Computed values

| Compound | Space group | Theory | Remark | ΔE relative to 2H [meV atom⁻¹] |
|---|---|---|---|---|
| WS2 (tungsten disulphide) | P-3m1 | PBEsol | doubtful: it includes the strain energy of another functional's geometry | 297.6 |